The Au_Cu defect in LaCuOS in P4/nmm, no. 129 was studied in r2SCAN, against HSE06's band edges, where its defect acceptor level above the valence band edge equals 2.27 eV and its depth of the defect's deepest level from the nearer band edge equals 0.62 eV.